## tetragonal PbTiO$_3$, scandium incorporated on the lead sublattice (Sc$_{\mathrm{Pb}}$), 1 in 8
PET-OMat-S (machine-learned potential) results
energy of substitution: -4.09 eV

## Nb$_3$S$_4$ (P6$_3$/m, no. 176), tantalum incorporated on the niobium sublattice (Ta$_{\mathrm{Nb}}$), 1 in 12
DFT (r2SCAN) results
energy of substitution: 0.34 eV

## Pd$_9$AgSn$_2$ (P4/mmm, no. 123), copper incorporated on the palladium sublattice (Cu$_{\mathrm{Pd}}$) (site 2 of 4), 1 in 18
MACE-MPA-0 (machine-learned potential) results
energy of substitution: 0.32 eV

## Sr$_3$Pt$_7$Zn$_2$ (C2/m, no. 12), nickel incorporated on the zinc sublattice (Ni$_{\mathrm{Zn}}$), 1 in 6
r2SCAN+rVV10 results
energy of substitution: 1.02 eV

## La4P3Sb (Pmmm), Ge substituting for P (site 2 of 2), 1 in 12
BEEF-vdW results
remark: doubtful: it includes the strain energy of another functional's geometry
energy of substitution: 2.08 eV

## Mg3Pd4Al2 (P-3m1), Ni substituting for Pd (8-fold site), 1 in 16
DFT (r2SCAN) results
energy of substitution: 0.98 eV

## La$_4$InGe (P2$_1$/m, no. 11), barium incorporated on the lanthanum sublattice (Ba$_{\mathrm{La}}$) (next to 2 Ge and 1 In), 1 in 16
hybrid DFT (HSE06) results
remark: doubtful: it includes the strain energy of another functional's geometry
energy of substitution: 0.71 eV

## HgZn$_2$S$_2$Te (P3m1, no. 156), antimony incorporated on the tellurium sublattice (Sb$_{\mathrm{Te}}$) (next to 4 Zn), 1 in 8
DFT (r2SCAN) results
energy of substitution: 1.37 eV

## HfNi4Au (F-43m), Li substituting for Ni, 1 in 16
r2SCAN+rVV10 results
energy of substitution: 0.58 eV

## CsRbTl$_2$I$_4$ (P2/m, no. 10), mercury incorporated on the thallium sublattice (Hg$_{\mathrm{Tl}}$) (site 1 of 2), 1 in 8
DFT (r2SCAN) results
energy of substitution: 1.85 eV

## Pb$_5$Sn$_2$Se$_2$Te$_5$ (Cm, no. 8), aluminum incorporated on the tin sublattice (Al$_{\mathrm{Sn}}$) (next to 3 Se and 3 Te), 1 in 6
revTPSS results
remark: doubtful: it includes the strain energy of another functional's geometry
energy of substitution: 0.56 eV

## SrCaH$_2$B$_5$O$_{10}$Cl (P1, no. 1), silicon incorporated on the boron sublattice (Si$_{\mathrm{B}}$) (site 5 of 5), 1 in 10
DFT (PBEsol) results
energy of substitution: 2.87 eV

## W6PtNi (P4/mmm), Mn substituting for Ni, 1 in 4
DFT (r2SCAN) results
energy of substitution: 0.55 eV

## Y2ScAs2 (P4/mbm), Al substituting for As, 1 in 12
DFT (r2SCAN) results
energy of substitution: 2.61 eV

## Rb2Cu2ZrS4 (P-1), Ba substituting for Rb, 1 in 6
vdW-DF3-opt2 results
energy of substitution: -1.07 eV

## wurtz-stannite Ag$_2$CdGeS$_4$, iron incorporated on the silver sublattice (Fe$_{\mathrm{Ag}}$), 1 in 8
DFT (r2SCAN) results
energy of substitution: 0.37 eV

## Sc$_7$AlN$_8$ (Pmmm, no. 47), phosphorus incorporated on the nitrogen sublattice (P$_{\mathrm{N}}$) (site 1 of 4), 1 in 16
SOGGA results
energy of substitution: 3.14 eV

## M-type YTaO$_4$, tin incorporated on the tantalum sublattice (Sn$_{\mathrm{Ta}}$), 1 in 4
DFT (r2SCAN) results
energy of substitution: 7.38 eV

## NaGaGeO$_4$ (I-4, no. 82), tin incorporated on the gallium sublattice (Sn$_{\mathrm{Ga}}$), 1 in 5
PBEsol+D3(BJ) results
remark: doubtful: it includes the strain energy of another functional's geometry
energy of substitution: 2.56 eV

## In3NAsSb (Imm2), Cd substituting for In (site 1 of 3), 1 in 15
hybrid DFT (HSE06) results
energy of substitution: 0.01 eV

## WC-type NbN, rhenium incorporated on the niobium sublattice (Re$_{\mathrm{Nb}}$), 1 in 18
MS-B86bl results
remark: doubtful: it includes the strain energy of another functional's geometry
energy of substitution: 3.31 eV

## Co$_3$Al$_3$Si (R-3m, no. 166), arsenic incorporated on the silicon sublattice (As$_{\mathrm{Si}}$), 1 in 4
DFT (PBEsol) results
energy of substitution: 0.93 eV

## YMn2B2 (I4/mmm), Al-for-B substitution (AlB), 1 out of 10
MACE-MPA-0 (machine-learned potential) results
energy of substitution: 1.18 eV

## HfTaSSe$_3$ (P3m1, no. 156), iodine incorporated on the sulfur sublattice (I$_{\mathrm{S}}$), 1 in 4
HSE06+D3(BJ) results
remark: doubtful: it includes the strain energy of another functional's geometry
energy of substitution: -0.04 eV